1. TiV₂Mn₄Ga in I4/mmm: DFT (r2SCAN) largest atomic moment 2.54 μB, magnetisation 0.40 T, size of the spin polarisation at Fermi level 20 %
2. Li₂CrVO₄ in P4₁22: r²SCAN+U density 4.26 g/cm³, energy above competing phases 5 meV/atom
3. Pb₂TiO₅ in Immm: r²SCAN+rVV10 (remark: the magnetic order is undecided) largest atomic moment 0.19 μB, magnetisation 0.11 T, size of the spin polarisation at Fermi level 21 %, lead of parallel spins over the best other order 2 meV per magnetic atom
4. AuAs₃ in I4̄2d: r²SCAN+rVV10 net moment 0.00 μB/atom